Simulation summary

## Cu2ThO4 (I41/a)
r²SCAN results
energy of the lowest non-ferromagnetic order relative to the ferromagnetic state: -14 meV per magnetic atom